SrSnO3 (Imma), neutral Sr vacancy, 30-atom cell
functional: PBEsol+D3(BJ)
net spin magnetization integrated over the cell: 1.953 μ_B
maximum site-projected spin moment: 0.216 μ_B

W₅Mo (Cmmm)
functional: r²SCAN
density of states within about 0.2 eV of the Fermi energy: 0.431 states/eV per atom